## amorphous In-Ga oxide (In:Ga = 2:1), O atom (bonded to 3 In and 1 Ga at 1.86 to 2.56 Å), defect-free, quenched sample 3
LAK on r2SCAN geometries results
remark: such values missed their lab check; a learned potential made the glass
¹⁷O quadrupolar coupling constant C_Q: 3.92 MHz

## In-Ga-O in the amorphous phase (In:Ga at. ratio 1:2), O atom (of a hydroxyl; neighbours Ga at 1.90 Å (which has 4 O), Ga at 1.94 Å (4 O); H at 0.979 Å; 0.98 Å from the defect) at interstitial H (charge +1; as a hydroxyl; nearest metals Ga at 2.4 Å, Ga at 2.4 Å, Ga at 3.0 Å, Ga at 3.1 Å and In at 3.4 Å)
DFT-r2SCAN results
remark: such values missed their lab check; a learned potential made the glass
¹⁷O quadrupolar coupling constant C_Q: 8.26 MHz
quadrupolar asymmetry parameter ηQ: 0.47

## amorphous phase of In-Ga-Zn-O with 3:2:1 cation stoichiometry, O atom (bonded to 1 In and 2 Ga; 2.70 Å from the defect) at an O vacancy holding two H (charge +2; as one H on metal and a hydroxyl; the missing O was bonded to 2 In and 2 Ga; nearest metals Ga at 1.7 Å, In at 2.3 Å, In at 2.4 Å, Ga at 2.6 Å and In at 3.5 Å)
DFT-r2SCAN results
remark: such values missed their lab check; a learned potential made the glass
¹⁷O quadrupolar coupling constant C_Q: 4.15 MHz
quadrupolar asymmetry parameter ηQ: 0.49

## In-Zn-O in the amorphous phase (In:Zn at. ratio 1:1), O atom (bonded to 3 In and 1 Zn at 2.09 to 2.19 Å), defect-free quenched configuration #6
r2SCAN with semicore states results
remark: such values missed their lab check; a learned potential made the glass
¹⁷O quadrupolar coupling constant C_Q: 1.30 MHz

## In-Ga-O in the amorphous phase (In:Ga at. ratio 3:1), O atom (of a hydroxyl; neighbours In at 2.19 Å (which has 6 O), In at 2.24 Å (6 O), In at 2.48 Å (6 O); H at 0.979 Å; 0.98 Å from the defect) at interstitial H (charge +1; as a hydroxyl; nearest metals In at 2.5 Å, In at 2.7 Å, In at 2.9 Å, In at 3.0 Å and In at 3.1 Å)
HSE06 on r2SCAN geometries results
remark: such values missed their lab check; a learned potential made the glass
¹⁷O quadrupolar coupling constant C_Q: -5.73 MHz
quadrupolar asymmetry parameter ηQ: 0.65

## amorphous phase of In-Ga-Zn-O with 3:1:1 cation stoichiometry, O atom (bonded to 1 In, 1 Ga and 1 Zn; 3.74 Å from the defect) at an O vacancy with one H 2.7 Å away (charge -1; as H on metal; the missing O was bonded to 2 In and 1 Ga; the metals nearest to the vacant site are In at 1.5 Å, Ga at 1.7 Å, In at 2.9 Å, Zn at 3.2 Å and In at 3.3 Å)
LAK on r2SCAN geometries results
remark: such values missed their lab check; a learned potential made the glass; metals trap two of the electrons, and in HSE06 such forms are almost never as stable as charge +1; includes a lasting rearrangement of the glass
¹⁷O quadrupolar coupling constant C_Q: 4.89 MHz

## Ga-Zn-O in the amorphous phase (Ga:Zn at. ratio 5:1), O atom (bonded to 2 Ga and 1 Zn at 1.81 to 2.02 Å), defect-free quenched configuration #8
r2SCAN with semicore states results
remark: such values missed their lab check; a learned potential made the glass
¹⁷O quadrupolar coupling constant C_Q: 5.47 MHz

## Ga-Zn-O in the amorphous phase (Ga:Zn at. ratio 2:1), O atom (bonded to 3 Ga; 3.35 Å from the defect) at an O vacancy (charge +2; the missing O was bonded to 2 Ga and 1 Zn; nearest metals Zn at 2.4 Å, Ga at 2.5 Å, Ga at 2.8 Å, Ga at 2.9 Å and Zn at 3.3 Å)
DFT-r2SCAN results
remark: such values missed their lab check; a learned potential made the glass
¹⁷O quadrupolar coupling constant C_Q: 5.36 MHz
quadrupolar asymmetry parameter ηQ: 0.27

## amorphous phase of In-Ga-Zn-O with 10:1:1 cation stoichiometry, O atom (bonded to 2 In and 1 Ga; 2.91 Å from the defect) at an O vacancy holding one H (charge -1; as H on metal; the missing O was bonded to 3 In; nearest metals In at 1.8 Å, In at 2.2 Å, In at 2.2 Å, In at 2.9 Å and In at 3.6 Å)
HSE06 on r2SCAN geometries results
remark: such values missed their lab check; a learned potential made the glass; it may ionize in a larger cell; metals trap two of the electrons, and in HSE06 such forms are almost never as stable as charge +1
¹⁷O quadrupolar coupling constant C_Q: 4.37 MHz

## amorphous Ga-Zn oxide (Ga:Zn = 1:2), O atom (bonded to 3 Zn; 2.98 Å from the defect) at an O vacancy holding one H (charge -1; as H on metal; the missing O was bonded to 1 Ga and 3 Zn; nearest metals Zn at 1.8 Å, Zn at 1.9 Å, Zn at 1.9 Å, Ga at 2.3 Å and Zn at 3.2 Å)
DFT-r2SCAN results
remark: such values missed their lab check; a learned potential made the glass; metals trap two of the electrons, and in HSE06 such forms are almost never as stable as charge +1
¹⁷O quadrupolar coupling constant C_Q: 4.54 MHz
quadrupolar asymmetry parameter ηQ: 0.77

## In-Ga-O in the amorphous phase (In:Ga at. ratio 1:5), O atom (bonded to 1 In and 2 Ga at 1.82 to 2.21 Å) (the 2nd highest in coupling of 3 such), defect-free quenched configuration #6
r2SCAN with semicore states results
remark: such values missed their lab check; a learned potential made the glass
¹⁷O quadrupolar coupling constant C_Q: 6.01 MHz

## amorphous In-Ga-Zn oxide (In:Ga:Zn = 2:1:2), O atom (bonded to 2 In and 2 Zn; 3.07 Å from the defect) at an O vacancy with one H 3.5 Å away (charge -1; as H on metal; the missing O was bonded to 1 In, 1 Ga and 1 Zn; the metals nearest to the vacant site are Zn at 1.7 Å, In at 1.9 Å, In at 2.4 Å, Zn at 3.3 Å and In at 3.4 Å)
HSE06 on r2SCAN geometries results
remark: such values missed their lab check; a learned potential made the glass; it may ionize in a larger cell; metals trap two of the electrons, and in HSE06 such forms are almost never as stable as charge +1
¹⁷O quadrupolar coupling constant C_Q: -1.96 MHz

## amorphous InGaZnO4 with a low mass density of 5.53 g cm⁻³, O atom (bonded to 1 In, 1 Ga and 1 Zn; 3.36 Å from the defect) at an O vacancy with one H 4.3 Å away (charge +1; as H on metal; the missing O was bonded to 3 Ga and 1 Zn; the metals nearest to the vacant site are Ga at 2.1 Å, Zn at 2.2 Å, Ga at 2.4 Å, Ga at 2.5 Å and Ga at 3.1 Å)
HSE06 on r2SCAN geometries results
remark: such values missed their lab check; a learned potential made the glass; the structure isn't a minimum in HSE06
¹⁷O quadrupolar coupling constant C_Q: 4.25 MHz

## amorphous In-Zn oxide (In:Zn = 1:5), O atom (bonded to 4 Zn; 3.62 Å from the defect) at interstitial H (charge -1; as a hydroxyl; nearest metals Zn at 2.4 Å, Zn at 2.4 Å, Zn at 2.7 Å, Zn at 2.7 Å and Zn at 3.0 Å)
LAK on r2SCAN geometries results
remark: such values missed their lab check; a learned potential made the glass; it may ionize in a larger cell; metals trap two of the electrons, and in HSE06 such forms are almost never as stable as charge +1; includes a lasting rearrangement of the glass
¹⁷O quadrupolar coupling constant C_Q: -1.47 MHz

## In-Zn-O in the amorphous phase (In:Zn at. ratio 5:1), O atom (bonded to 4 In; 1.95 Å from the defect) at interstitial H (charge +1; as a hydroxyl; nearest metals In at 2.6 Å, In at 2.8 Å, In at 2.9 Å, In at 2.9 Å and In at 3.1 Å)
DFT-r2SCAN results
remark: such values missed their lab check; a learned potential made the glass
¹⁷O quadrupolar coupling constant C_Q: 1.80 MHz
quadrupolar asymmetry parameter ηQ: 0.23

## amorphous phase of In-Ga-Zn-O with 2:3:1 cation stoichiometry, O atom (bonded to 3 Ga; 3.64 Å from the defect) at an O vacancy with one H 3.9 Å away (charge -1; as H on metal; the missing O was bonded to 1 In, 2 Ga and 1 Zn; the metals nearest to the vacant site are Zn at 1.5 Å, Ga at 1.8 Å, Ga at 2.1 Å, Zn at 2.6 Å and In at 3.6 Å)
LAK on r2SCAN geometries results
remark: such values missed their lab check; a learned potential made the glass; metals trap two of the electrons, and in HSE06 such forms are almost never as stable as charge +1
¹⁷O quadrupolar coupling constant C_Q: 4.76 MHz

## amorphous phase of In-Ga-Zn-O with 1:4:1 cation stoichiometry, O atom (bonded to 2 Ga and 1 Zn; 2.91 Å from the defect) at an O vacancy (charge +2; the missing O was bonded to 3 Ga; nearest metals Ga at 2.3 Å, Ga at 2.3 Å, Ga at 2.9 Å, Zn at 3.0 Å and Ga at 3.0 Å)
LAK on r2SCAN geometries results
remark: such values missed their lab check; a learned potential made the glass; includes a lasting rearrangement of the glass
¹⁷O quadrupolar coupling constant C_Q: 4.94 MHz

## Ga2O3 with an amorphous structure, O atom (bonded to 3 Ga at 1.84 to 2.04 Å), defect-free quenched configuration #8
LAK on r2SCAN geometries results
remark: such values missed their lab check; a learned potential made the glass
¹⁷O quadrupolar coupling constant C_Q: 5.08 MHz

## amorphous phase of In-Ga-Zn-O with 1:1:4 cation stoichiometry, O atom (bonded to 1 In, 1 Ga and 1 Zn; 3.84 Å from the defect) at an O vacancy with one H 2.1 Å away (charge -1; as H on metal; the missing O was bonded to 1 Ga and 2 Zn; the metals nearest to the vacant site are Ga at 1.5 Å, Zn at 1.6 Å, Zn at 1.9 Å, Ga at 3.3 Å and Zn at 3.4 Å)
DFT-r2SCAN results
remark: such values missed their lab check; a learned potential made the glass; it may ionize in a larger cell; metals trap two of the electrons, and in HSE06 such forms are almost never as stable as charge +1
¹⁷O quadrupolar coupling constant C_Q: 5.23 MHz
quadrupolar asymmetry parameter ηQ: 0.38

## amorphous phase of In-Ga-Zn-O with 1:3:6 cation stoichiometry, O atom (bonded to 2 In and 2 Zn; 3.77 Å from the defect) at an O vacancy with one H 4.0 Å away (charge -1; as H on metal; the missing O was bonded to 2 Ga and 2 Zn; the metals nearest to the vacant site are Ga at 1.3 Å, Zn at 1.8 Å, Zn at 2.0 Å, Zn at 3.1 Å and Ga at 3.6 Å)
HSE06 on r2SCAN geometries results
remark: such values missed their lab check; a learned potential made the glass; metals trap two of the electrons, and in HSE06 such forms are almost never as stable as charge +1; includes a lasting rearrangement of the glass
¹⁷O quadrupolar coupling constant C_Q: 3.37 MHz

## In-Zn-O in the amorphous phase (In:Zn at. ratio 2:1), O atom (bonded to 2 In and 1 Zn; to 2 In and 2 Zn without the defect; 2.88 Å from the defect) at an O vacancy (charge +2; the missing O was bonded to 3 In; nearest metals In at 2.0 Å, In at 2.3 Å, Zn at 3.3 Å, In at 3.3 Å and In at 3.6 Å)
DFT-r2SCAN results
remark: such values missed their lab check; a learned potential made the glass; the structure isn't a minimum in HSE06; includes a lasting rearrangement of the glass
¹⁷O quadrupolar coupling constant C_Q: 4.77 MHz
quadrupolar asymmetry parameter ηQ: 0.15

## In-Zn-O in the amorphous phase (In:Zn at. ratio 1:3), O atom (bonded to 2 In and 2 Zn; 3.63 Å from the defect) at an O vacancy holding one H (charge +1; as H on metal; the missing O was bonded to 3 In and 1 Zn; nearest metals In at 2.0 Å, In at 2.3 Å, Zn at 2.6 Å, In at 2.7 Å and In at 3.6 Å)
DFT-r2SCAN results
remark: such values missed their lab check; a learned potential made the glass; the sign means little, as η is near 1
¹⁷O quadrupolar coupling constant C_Q: 2.54 MHz
quadrupolar asymmetry parameter ηQ: 0.93

## Ga-Zn-O in the amorphous phase (Ga:Zn at. ratio 1:5), O atom (bonded to 1 Ga and 3 Zn; 3.39 Å from the defect) at interstitial H (charge -1; as a hydroxyl; nearest metals Zn at 2.5 Å, Zn at 2.5 Å, Zn at 3.3 Å, Zn at 3.4 Å and Zn at 3.6 Å)
LAK on r2SCAN geometries results
remark: such values missed their lab check; a learned potential made the glass; it may ionize in a larger cell; metals trap two of the electrons, and in HSE06 such forms are almost never as stable as charge +1
¹⁷O quadrupolar coupling constant C_Q: 3.82 MHz

## amorphous Ga-Zn oxide (Ga:Zn = 1:1), O atom (bonded to 1 Ga and 2 Zn; 3.27 Å from the defect) at an O vacancy with one H 4.0 Å away (charge -1; as H on metal; the missing O was bonded to 2 Ga and 2 Zn; the metals nearest to the vacant site are Ga at 1.3 Å, Zn at 1.8 Å, Zn at 2.1 Å, Zn at 3.2 Å and Zn at 3.4 Å)
LAK on r2SCAN geometries results
remark: such values missed their lab check; a learned potential made the glass; metals trap two of the electrons
¹⁷O quadrupolar coupling constant C_Q: 3.82 MHz